First-principles data

Compound & Space group & Case & measured & Method & Result \\
\hline
columbium(001) surface & - & 14.7 Å film & work function = 4.02 eV (bcc, single crystal, (001) face) & r2SCAN+SOC & electron work function 3.5 eV \\
alpha-Si3N4 & P31c & neutral N vacancy (site 4 of 4), 28-atom cell & - & DFT-PBE & total spin magnetic moment of the cell 0.999 μB; maximum spin magnetic moment on a single atom 0.109 μB \\
Pb4S2SeTe & C2/m & - & - & DFT-PBEsol & Debye temperature derived from elastic moduli 208.2 K \\
rhombohedral titanium(III) bromide & R-3, No. 148 & atomically thin sheet, 2 layers & - & optB88-vdW & net spin moment 0.2 Bohr magnetons per atom \\